Computed values

DFT (r2SCAN) gives ScPd4Cu (#65) an unscreened Drude plasma energy of 4.54 eV, a minimum unscreened ħω_p over polarizations of 4.15 eV, a position of the lowest plasmon resonance of 8.59 eV, a solar-weighted absorptance of an optically thick sample of 41 %, a luminous transmittance T_lum for a 10 nm thin film of 19 % and a hyperbolic window width of 0.00 eV.
r2SCAN+rVV10 gives Ba2AgSb3 (#69) an unscreened Drude plasma energy of 2.44 eV, a minimum unscreened ħω_p over polarizations of 1.23 eV, a position of the lowest plasmon resonance of 10.51 eV, a solar-weighted absorptance of an optically thick sample of 58 %, a luminous transmittance T_lum for a 10 nm thin film of 32 % and a hyperbolic window width of 0.00 eV.
DFT (r2SCAN) predicts that DyGa2 (P6/mmm) has an unscreened Drude plasma energy of 4.89 eV, a minimum unscreened ħω_p over polarizations of 4.32 eV, a position of the lowest plasmon resonance of 14.25 eV, a solar-weighted absorptance of an optically thick sample of 50 %, a luminous transmittance T_lum for a 10 nm thin film of 28 % and a hyperbolic window width of 0.00 eV.
r2SCAN+rVV10 predicts that La6Os2PtBr3 (#12) has an unscreened Drude plasma energy of 2.56 eV, a minimum unscreened ħω_p over polarizations of 0.85 eV, a position of the lowest plasmon resonance of 10.81 eV, a solar-weighted absorptance of an optically thick sample of 61 %, a luminous transmittance T_lum for a 10 nm thin film of 44 % and a hyperbolic window width of 0.05 eV.
r2SCAN+U gives MnAl2AsO8 (#65) an unscreened Drude plasma energy of 1.53 eV, a minimum unscreened ħω_p over polarizations of 1.06 eV, a position of the lowest plasmon resonance of 1.14 eV, a spectral width of the transmission window above the plasmon of 0.00 eV, a solar-weighted absorptance of an optically thick sample of 82 % and a luminous transmittance T_lum for a 10 nm thin film of 89 %.
DFT (r2SCAN) gives CoGa2 (#139) an unscreened Drude plasma energy of 3.00 eV, a position of the lowest plasmon resonance of 15.33 eV, a LSPR quality factor −ε′/ε″ (λ = 633 nm) of 0.05, a solar-weighted absorptance of an optically thick sample of 42 %, a luminous transmittance T_lum for a 10 nm thin film of 30 % and a mean imaginary part of the interband dielectric function from 800 to 2500 nm of 46.
DFT (r2SCAN) predicts that Y6MgZn5 (#71) has an unscreened Drude plasma energy of 3.16 eV, a minimum unscreened ħω_p over polarizations of 3.02 eV, a position of the lowest plasmon resonance of 12.51 eV, a solar-weighted absorptance of an optically thick sample of 48 %, a luminous transmittance T_lum for a 10 nm thin film of 27 % and a hyperbolic window width of 0.00 eV.
DFT (r2SCAN) predicts that Ba2Ni4Ga3Ge (P-4m2) has an unscreened Drude plasma energy of 4.17 eV, a minimum unscreened ħω_p over polarizations of 2.49 eV, a position of the lowest plasmon resonance of 11.60 eV, a LSPR quality factor −ε′/ε″ (λ = 633 nm) of 0.59, a solar-weighted absorptance of an optically thick sample of 39 % and a luminous transmittance T_lum for a 10 nm thin film of 38 %.